r2SCAN + SOC predicts that C12H8AgF6N6P (space group P-1, no. 2) has a spin splitting of the valence band of 0.00 meV, a k-linear spin-splitting coefficient of the valence band of 0.00 eV Å, a conduction band spin-splitting energy of 0.00 meV and a spin-splitting strength α in the conduction band of 0.00 eV Å.

r2SCAN gives B14MgY (space group Imma, no. 74) a density of states at the Fermi level of 0.11 per eV per atom.

r2SCAN predicts that C2GaGeMn4 (space group P-6m2, no. 187) has a magnetic moment on the germanium atom of -0.08 Bohr magnetons.

r2SCAN predicts that NaCaF4 (space group C2/m) has a m*h (∥ [10−1]) of 0.46 m_e, a mh* along b of 10 m_e and an effective mass of holes at an angle of 3° to [101] of 13 m_e.